{"formula": "reidite (ZrSiO4)", "case": "ε_biax = -0.75% in the (110) plane", "xc": "GGA-PBEsol", "remark": "doubtful", "average electron effective mass [m_0]": 3.47}